DFT results

InP (space group F-43m, cubic), substitutional C on the In site at the P-core 90° Shockley partial, Burgers vector 1/6⟨112⟩, line along ⟨110⟩, glide plane (111), core structure: glide set, with the double-period reconstruction, one defect per 16.7 Å of line by DFT-r2SCAN → C nearest-neighbour distance at the dislocation core (q = 0) 1.83 Å, net atomic charge of C at the dislocation core from Löwdin population analysis, charge state 0 -0.53 e, Hirshfeld μ(C), core site, charge state 0 0.38 μB, distance from the dislocation core center to the most stable site, q = 0 2.5 Å, excess Voronoi cell volume in the defect-free core at its preferred segregation site (charge state 0) -0.1 %
SiC (space group P6_3mc, hexagonal), C_Si at the C core of the basal 90° Shockley partial, 4H polytype, Burgers vector 1/3⟨1-100⟩, line along ⟨11-20⟩, glide plane (0001), core structure: glide set, with the double-period reconstruction, one defect per 12.3 Å of line by DFT-r2SCAN → C nearest-neighbour distance at the dislocation core (q = 0) 1.60 Å, net atomic charge of C at the dislocation core from Löwdin population analysis, charge state 0 0.10 e, distance from the dislocation core center to the most stable site, q = 0 3.2 Å, excess Voronoi cell volume in the defect-free core at its preferred segregation site (charge state 0) -5.8 %